1. LuCrO₄ (I4₁22): r2SCAN+U and HSE06 static dielectric constant 15.2